Simulation summary

With PBEsol on r2SCAN geometries, we obtain for amorphous Pd80Si20 with one Pd atom replaced by Zr (mean value over the sites sampled) (remark: the same calculation in r2SCAN missed its lab check; a learned potential made the glass; some hops end in hardly any well; some hops differ from the host atom's; sites were chosen for an easy hop of the host's atom) an excess activation energy of vacancy-mediated hopping over Pd's own (hop barrier difference less vacancy binding) of 0.03 eV.